First-principles data

r2SCAN gives a near-interface Si dangling bond with two O and one Si back-bonds at SiO$_2$ on Si(001) (model 2) (0.9 Å into the amorphous SiO2 from interface 1, total charge 0, reaction: Si-F + H2O → Si-OH + HF) (remark: one path at one site in one model; the products have a lower arrangement; only H's modes are counted, with one too many at the saddle; not checked against measurements) a zero-point correction to the forward barrier (with hydrogen) of -0.022 eV, a zero-point correction to the forward barrier (with deuterium) of -0.016 eV, a zero-point correction to the reverse barrier (with hydrogen) of -0.008 eV, a zero-point correction to the reverse barrier (with deuterium) of -0.006 eV, a zero-point correction to the reaction energy (with hydrogen) of -0.015 eV and a zero-point correction to the reaction energy (with deuterium) of -0.010 eV. r2SCAN predicts that a near-interface Si dangling bond with one Ge and two Si back-bonds at SiO$_2$-covered Si$_{0.5}$Ge$_{0.5}$(001) strained to Si (0.8 Å into the Si0.5Ge0.5 from interface 2, total charge 0, reaction: Si-H + H′2 → Si-H′ + HH′) (remark: one path at one site in one model; only H's modes are counted; the same calculation in HSE06 missed its lab check) has a zero-point correction to the forward barrier (with hydrogen) of -0.031 eV, a zero-point correction to the forward barrier (with deuterium) of -0.022 eV, a zero-point correction to the reverse barrier (with hydrogen) of -0.064 eV, a zero-point correction to the reverse barrier (with deuterium) of -0.046 eV, a zero-point correction to the reaction energy (with hydrogen) of 0.034 eV and a zero-point correction to the reaction energy (with deuterium) of 0.024 eV. r2SCAN gives a Ge3≡Ge• dangling bond near the GeO$_2$/Ge(110) interface (0.8 Å into the Ge from interface 2, total charge 0, reaction: Ge• + H2 → Ge-H + H) (remark: one path at one site in one model; the released atom ends up bonded, not free; only H's modes are counted; not checked against measurements) a zero-point correction to the forward barrier (with hydrogen) of -0.161 eV, a zero-point correction to the forward barrier (with deuterium) of -0.114 eV, a zero-point correction to the reverse barrier (with hydrogen) of -0.194 eV, a zero-point correction to the reverse barrier (with deuterium) of -0.137 eV, a zero-point correction to the reaction energy (with hydrogen) of 0.033 eV and a zero-point correction to the reaction energy (with deuterium) of 0.023 eV. r2SCAN gives a regular Si–O bond near the SiO$_2$/4H-SiC interface on the polar faces, model 4 (1.4 Å into the amorphous SiO2 from interface 1, the Si face, (0001), of 4H-SiC against SiO2, total charge 0, reaction: Si-O + H2O → Si-OH + H-O) (remark: one path at one site in one model; only H's modes are counted; not checked against measurements) a zero-point correction to the forward barrier (with hydrogen) of -0.136 eV, a zero-point correction to the forward barrier (with deuterium) of -0.096 eV, a zero-point correction to the reverse barrier (with hydrogen) of -0.131 eV, a zero-point correction to the reverse barrier (with deuterium) of -0.093 eV, a zero-point correction to the reaction energy (with hydrogen) of -0.005 eV and a zero-point correction to the reaction energy (with deuterium) of -0.003 eV. r2SCAN gives a Ga dangling bond (backed by three N) near the interface of SiO2 on GaN(1-100) (0.7 Å into the GaN from interface 1, total charge +1, reaction: Ga-H + H on an anion → bare Ga + H2) (remark: one path at one site in one model; the H2 is bound to the site; the end is hardly a minimum; only H's modes are counted, with one too many at the saddle; not checked against measurements) a zero-point correction to the forward barrier (with hydrogen) of -0.077 eV, a zero-point correction to the forward barrier (with deuterium) of -0.054 eV, a zero-point correction to the reverse barrier (with hydrogen) of -0.017 eV, a zero-point correction to the reverse barrier (with deuterium) of -0.012 eV, a zero-point correction to the reaction energy (with hydrogen) of -0.060 eV and a zero-point correction to the reaction energy (with deuterium) of -0.042 eV. r2SCAN predicts that a Si3≡Si• dangling bond near the HfSiO$_4$/Si(001) interface (0.6 Å into the Si from interface 1, the upper (001) face of Si against HfSiO4, total charge +1, reaction: Si-H + H on an anion → bare Si + H2) (remark: one path at one site in one model; the H2 is bound to the site; the reactants have a lower arrangement; only H's modes are counted, with one too many at the saddle; the same calculation in HSE06 missed its lab check) has a zero-point correction to the forward barrier (with hydrogen) of -0.116 eV, a zero-point correction to the forward barrier (with deuterium) of -0.082 eV, a zero-point correction to the reverse barrier (with hydrogen) of -0.019 eV, a zero-point correction to the reverse barrier (with deuterium) of -0.014 eV, a zero-point correction to the reaction energy (with hydrogen) of -0.097 eV and a zero-point correction to the reaction energy (with deuterium) of -0.069 eV.